First-principles data

crystal; space group; system; theory; remark; result
Ag-Cu compound AgCu₉; #83; (110) slab, d_slab = 12.2 Å; HSE06; doubtful: it includes the strain energy of another functional's geometry; surface energy 1.5 J/m²
copper selenide Cu₈Se; #139; (100) slab, d_slab = 11.7 Å; LDA; doubtful; density of states within about 0.2 eV of the Fermi level 0.270 states/eV per atom
HfV2O6; C2/m; Sb substituting for V, 1 in 6; r²SCAN+rVV10; -; "net spin moment of the cell 4 μB; largest spin moment on one atom 0.785 μB"
V-Mo compound V₃Mo₈; #12; (100) slab, d_slab = 14.1 Å; HSE06; -; theoretical band gap 0.0 eV
Fe-Rh-Zn compound Fe₄Rh₅Zn; #123; (110) slab, d_slab = 4.2 Å; HSE06; -; theoretical band gap 0.0 eV
Sc6As4SeS; C2; -; TM; doubtful: it includes the strain energy of another functional's geometry; formation energy -1.6 eV per atom
AISe; #33; (100) slab, d_slab = 7.3 Å; r²SCAN+rVV10; -; ionization potential 6.0 eV
In₅GaP₂Sb₄; #25; neutral Ga_P defect (next to 2 Ga and 2 In), vs. pure elements, 24 atoms/cell; HSE06; doubtful: it includes the strain energy of another functional's geometry; formation energy 1.5 eV
InSbTe₃; #10; -; PET-MAD-S 1.6 (machine-learned potential); doubtful: it includes the strain energy of another functional's geometry; energy of mixing from In2Te3 and Sb2Te3 in the R-3m structure -6.015 meV/atom
Ag-In compound Ag₈In; #139; -; PBEsol; -; bulk modulus 113 GPa
MnSb₄Se₇; #12; neutral v_Sb defect (7-fold site), 36 atoms per supercell; r²SCAN+rVV10; not the ground state; "net spin moment of the cell 12 μB; largest spin moment on one atom 4.250 μB"
niobium telluride Nb₅Te₄; #87; Ta_Nb defect (12-fold site), sublattice concentration 1/15; r²SCAN; -; density of states within about 0.4 eV of the Fermi level 0.601 states/eV per atom
barium palladium boride BaPd₄B; #62; Ag_Pd defect (11-fold site), sublattice concentration 1/16; r²SCAN+SOC; -; density of states within about 0.4 eV of the Fermi level 0.295 states/eV per atom
Ba-Sr-Au-Ga compound BaSrAu₆Ga₄; #191; -; WC; -; theoretical band gap 0.0 eV
low-temperature orthorhombic NaCN; Pmmn; (001) surface, 9.7 Å film; r²SCAN; -; surface energy 0.5 J/m²
Ti-Ta-Mo compound TiTaMo₂; #123; neutral v_Ta defect, 32 atoms per supercell; BEEF-vdW; -; density of states within about 0.4 eV of the Fermi level 1.058 states/eV per atom